Calculated properties

- BaSrAg2Zn2 (P-3m1): DFT (PBEsol) D(E) averaged from about 0.4 eV below to about 0.4 eV above E_F 0.650 states/eV per atom
- Co2Cu5 (11-20) (R-3m), 5.0 Å film: MACE-MPA-0 (machine-learned potential) surface energy σ 1.8 J/m²
- BaGeP2 (I-42d): r2SCAN+SOC (remark: doubtful: it includes the strain energy of another functional's geometry) formation energy per atom -0.7 eV per atom
- CmCl3 (0001) (P63/m), 4.1 Å film: HISS (remark: doubtful: it includes the strain energy of another functional's geometry) surface energy σ 0.1 J/m²